Simulation summary

formula	symmetry	theory	energy of mixing from In2AsBi and In2PBi in the I-42d structure [meV/atom]
AsBi₂In₄P	I-4, #82	HSE	0.590